| Compound | System | Method | Remark | Result |
|---|---|---|---|---|
| amorphous InZnO_x (In/Zn = 1/2) | Zn atom (bonded to 4 O at 1.94 to 2.04 Å), undefected host, quenched structure no. 1 | LAK on r2SCAN geometries | such values missed their lab check; a learned potential made the glass | quadrupole coupling C_Q of ⁶⁷Zn 29.5 MHz |
| amorphous In-Zn oxide (In:Zn = 1:3) | Zn atom (with a share of the trapped electrons; neighbours O at 1.95, 2.04 and 2.11 Å; nearest metal Zn at 2.48 Å; 1.89 Å from the defect) at an O vacancy holding one H (charge -1; as H on metal; the missing O was bonded to 1 In and 3 Zn; nearest metals Zn at 1.9 Å, Zn at 2.0 Å, Zn at 2.1 Å, In at 2.1 Å and Zn at 3.0 Å) | HSE06 on r2SCAN geometries | such values missed their lab check; a learned potential made the glass; it may ionize in a larger cell; metals trap two of the electrons, and in HSE06 such forms are almost never as stable as charge +1 | quadrupole coupling C_Q of ⁶⁷Zn 15.5 MHz; field-gradient asymmetry η 0.74 |
| amorphous GaZnO_x (Ga/Zn = 1/5) | Zn atom (bonded to 3 O; 2.81 Å from the defect) at an O vacancy (charge 0; the missing O was bonded to 1 Ga and 2 Zn; nearest metals Ga at 1.6 Å, Zn at 1.7 Å, Zn at 2.4 Å, Zn at 2.8 Å and Zn at 2.8 Å) | LAK on r2SCAN geometries | such values missed their lab check; a learned potential made the glass | quadrupole coupling C_Q of ⁶⁷Zn 49.5 MHz |
| InGaZnO4 quenched into the amorphous state at 270 K ps⁻¹ | Zn atom (bonded to 4 O at 1.90 to 2.17 Å), undefected host, quenched structure no. 7 | HSE06 on r2SCAN geometries | such values missed their lab check; a learned potential made the glass | quadrupole coupling C_Q of ⁶⁷Zn 31.6 MHz |